Simulation summary

Compound & Case & Method & Remark & Result \\
\hline
isolated neutral He–Co atom pair & lowest electronic state found, relative to the separate atoms & scalar-relativistic ωB97M-V & not checked against measurements & E$_{int}$ at R = 2 Å 0.627 eV; E$_{int}$ at R = 2.2 Å 0.413 eV; E$_{int}$ at R = 2.4 Å 0.258 eV; E$_{int}$ at R = 2.6 Å 0.154 eV; E$_{int}$ at R = 2.8 Å 0.089 eV \\
bare amorphous InGaZnO$_{4}$ surface & etch step *GaCl2 + *O + HCl(g) → *GaCl2-Cl + *O-H (HCl splitting its H-Cl bond; once the site has reacted with 2 HCl), 1.16 nm² cell & HSE06-D3(BJ)//r²SCAN+rVV10 & not checked against measurements; one patch of a glass that a learned potential made & ΔE$_{ads}$ before reaction (negative if bound) -0.82 eV \\
amorphous In-Ga-Zn-O (In:Ga:Zn = 3:2:1) & O atom (bonded to 3 In; 3.93 Å from the defect) at an O vacancy holding one H (charge -1; as H on metal; the missing O was bonded to 2 In and 1 Zn; nearest metals In at 2.0 Å, Zn at 2.3 Å, In at 2.5 Å, Ga at 2.8 Å and Ga at 3.4 Å) & LAK on r²SCAN geometries & such values missed their lab check; a learned potential made the glass; it may ionize in a larger cell; metals trap two of the electrons, and in HSE06 such forms are almost never as stable as charge +1 & C_Q (e²qQ/h) of ¹⁷O 4.11 MHz \\
gaseous SF3Cl & name: chlorotrifluorosulfur & binary-encounter-Bethe (BEB) theory on Hartree-Fock orbitals with an ωB97M-V threshold & not checked against measurements & σ$_{ion}$ (total, electron impact, 15 eV) 0.260 Å²; σ$_{ion}$ (total, electron impact, 20 eV) 1.31 Å²; σ$_{ion}$ (total, electron impact, 30 eV) 3.77 Å²; σ$_{ion}$ (total, electron impact, 50 eV) 6.52 Å²; σ$_{ion}$ (total, electron impact, 70 eV) 7.60 Å²; σ$_{ion}$ (total, electron impact, 100 eV) 8.00 Å² \\